Calculated properties

PBEsol ΔSCF on r2SCAN geometries gives Sb on Ge's site next to interstitial O in diamond-cubic Ge (space group Fd-3m) (at the measured lattice, charge +1, atom: Ge with 1 O at 1.79 Å, 2 Ge at 2.41 to 2.42 Å and 1 Sb at 2.60 Å, 1.8 Å from the defect) (remark: such values missed their lab check; one k-point can split like atoms by about 0.3 eV; it made Ge-O's shifts about four times too small) a Ge 2p core-level shift relative to the perfect crystal of 0.59 eV. r2SCAN ΔSCF on HSE06 geometries predicts that a Ge atom (bonded to 3 Si at 2.40 to 2.47 Å; 2.1 Å from the defect's centre; 2.0 Å into the Si0.5Ge0.5 from the interface) at a Si vacancy (charge -1; spin moment 1 μB; 0.7 Å into the Si0.5Ge0.5 from the interface) in a stack of pseudomorphic Si$_{0.5}$Ge$_{0.5}$ layer on the Si(001) substrate (remark: atoms' shifts narrowly missed their lab check; one small model of the interface; the mean of any spin-split line; includes a move of the unpaired electrons, which photoemission may not show) has a ΔBE(Ge 2p) vs. the interior average of defect-free Si$_{0.5}$Ge$_{0.5}$ of -0.84 eV. PBEsol ΔSCF on HSE06 geometries gives a Ge atom (bonded to 1 O at 1.76 Å and 3 Ge at 2.52 to 2.67 Å; 1.4 Å from the defect's centre; 1.4 Å into the Ge from the interface) at an O vacancy (charge 0; 0.9 Å into the Ge from the interface) in a stack of GeO$_2$-covered Ge(001) (remark: atoms' shifts narrowly missed their lab check; one small model of the interface) a Ge 2p binding energy shift with respect to the same atom without the defect of -0.29 eV, a Ge 2p chemical shift due to initial-state effects, relative to the same atom in the defect-free system of 0.09 eV and a Ge 2p ΔBE, final-state part (with defect minus without, same atom) of -0.38 eV. HSE06 ΔSCF on r2SCAN geometries predicts that a defect pair of a substitutional germanium impurity at the silicon site and a substitutional vanadium impurity at the silicon site in 4H-carborundum (4H polytype, charge +1, on the Si site with 4 C at 1.89 to 1.90 Å and the Si site with 4 C at 1.88 to 1.89 Å, atom: Ge with 4 C at 1.95 to 1.99 Å, part of the defect) (remark: such values missed their lab check) has a Ge 2p XPS chemical shift vs. Ge on the Si site (q = 0) of 0.49 eV. HSE06 ΔSCF on r2SCAN geometries gives a defect pair of a substitutional beryllium impurity at the aluminum site and a substitutional germanium impurity at the aluminum site in 2H-aluminium nitride (charge 0, atom: Ge with 4 N at 1.86 to 1.89 Å, part of the defect) (remark: such values missed their lab check) a Ge 2p XPS chemical shift vs. Ge on the Al site (q = +1) of -0.63 eV. r2SCAN ΔSCF gives a defect pair of a substitutional germanium impurity at the lanthanum site and a substitutional zirconium impurity at the lanthanum site in A-type lanthanum(III) oxide (charge +2, atom: Ge with 4 O at 1.76 to 1.81 Å, part of the defect) (remark: such values missed their lab check) a Ge 2p XPS chemical shift vs. Ge on the La site (q = +1) of 0.02 eV, an initial-state contribution to the Ge 2p core-level shift relative to substitutional Ge on the La site in charge state +1 of 0.02 eV and a final-state contribution to the Ge 2p core-level shift relative to Ge on the La site in charge state +1 of 0.00 eV.